{"formula": "CdNa₂S₄Sn", "sg": "C2", "xc": "PBE+D3", "enthalpy of formation [eV per atom]": -0.81}